ZnMnTi2O6 (R3), start: HSE06 / spin-polarised G₀W₀@HSE06 (with r²SCAN+U's spin-orbit coupling added) / E<sub>g</sub> (HSE06+G0W0+SOC): 4.11 eV / conduction-band-edge exchange splitting ΔE<sub>ex</sub> (G₀W₀/HSE06 + SOC): 0.00 eV / separation between the CBM and the lowest empty d state in spin-orbit-corrected one-shot GW starting from HSE06: 0.00 eV